## RuCp2 adsorbed on fluorinated rutile TiO2(110), with 5.2 terminal F and 5.2 bridging F per nm², associative (non-dissociative) adsorption at 0.87 nm⁻²
r2SCAN+rVV10 results
remark: the gap nearly closes, so it's sensitive to the cell and method; the surface is metastable, as it has a lower form
q_ads (Bader, net): 0.52 e
ΔE_vac on adsorption: -2.03 eV
size of the Hirshfeld-partitioned spin moment on the adsorbed species: 0.46 μ_B

## gas-phase reaction SnF2(OH)2 → SnF2(OH) + OH
r2SCAN-D4//PBE0-D3(BJ) results
remark: not checked against measurements
bond dissociation enthalpy at 298 K: 344.8 kJ/mol

## the reaction Al(N(CH3)2)2(Cp)* → Al(N(CH3)2)2* + (Cp)* on Al-terminated γ-TiAl(110)
r2SCAN+rVV10//rev-vdW-DF2 results
remark: this method puts whole depositions too far uphill; the slab's lower magnetic state isn't used
reaction energy E_rxn, non-interacting separate adsorbates: -0.24 eV

## vacancy-compensated Sc-doped Pca2₁ ZrO2, Sc on 6.25% of cation sites and vacancies on 1.56% of O sites, (001) epitaxial film, +2% biaxial strain, alloy modeled by one Zr30Sc2O63 SQS
r2SCAN+rVV10 results
cell volume per cation: 34.86 Å^3
mean displacement of the anions along the polar axis from the cubic fluorite positions: 0.249 Å
σ_in-plane, mean (+ tensile, − compressive): 7.8 GPa

## the gas-phase dissociation BF3(thf) → BF2(thf) + F, thf: tetrahydrofuran
r2SCAN-D4//ωB97X-D3(BJ) results
remark: not checked against measurements
bond dissociation energy D_0: 7.25 eV

## clean (111) surface of copper, reaction Ru(dmbd)(CO)3 → Ru(dmbd)(CO)2* + CO* (Ru(dmbd)(CO)3 = tricarbonyl(2,3-dimethylbutadiene)ruthenium) at a full inhibitor layer of butylphosphonic acid (bound by BuPO3H2 → PC4H10O3* + ½ H2; 5.4 per nm²), less one molecule per cell,, 1.48 nm² periodic slab model
rev-vdW-DF2//r2SCAN+rVV10 results
remark: not checked against measurements; a higher saddle may lie on the way; the inhibitors move aside, over an unknown barrier; the reference layer relaxed to a lower form; the top may be a constrained point on the way into the layer
energy of the transition state with respect to the separated reactants: 2.28 eV

## bare monoclinic HfO2(001), etch step CH3F(g) → CH3 (on 1 O) + F (on 2 Hf) (CH3F breaking its C-F bond), 1.06 nm² cell
rev-vdW-DF2//r2SCAN+rVV10 results
remark: not checked against measurements; the surface is metastable, as it has a lower form
intrinsic barrier from the adsorbed state: 1.15 eV
E_TS − E_separated reactants: 0.41 eV
reverse barrier: 2.85 eV

## amorphous In-Ga-Zn oxide (In:Ga:Zn = 10:1:1), O atom (bonded to 4 In at 2.11 to 2.33 Å), defect-free, quenched sample 1
HSE06 on r2SCAN geometries results
remark: such values missed their lab check; a learned potential made the glass; the sign means little, as η is near 1
¹⁷O quadrupolar coupling constant C_Q: -2.40 MHz

## pristine rhodium (111) substrate, C atom (in C4H10AlO; bonded to 3 H and Al) of reacted AlMe2(OiPr) (split into C4H10AlO (on Rh) and CH3 (on Rh)), areal coverage of 1.01 per square nanometer
r2SCAN ΔSCF on r2SCAN+rVV10 geometries results
remark: its lab check passed, but had no case like this; other products may be lower
C 1s binding energy (referenced to the Fermi level, calibrated to one measured line): 283.31 eV

## MoBr adsorbed on Si-terminated Mo5Si3(110)
rev-vdW-DF2 results
remark: this method missed its lab check
formation energy w.r.t. Mo(s) + HBr(g) + H2(g): -0.70 eV

## the gas-phase reaction WOF4(NMe3) → WOF4 + NMe3
PBE0-D3(BJ) results
remark: this method missed its lab check
bond dissociation enthalpy at 298 K: 101.6 kJ/mol
entropy change of the reaction at 298 K and 1 bar: 162 J/(mol K)

## gas-phase dissociation GaCl2(NHtBu) → GaCl2 + NHtBu
ωB97M-V//ωB97X-D3(BJ) results
remark: not checked against measurements
bond dissociation energy D_0: 3.45 eV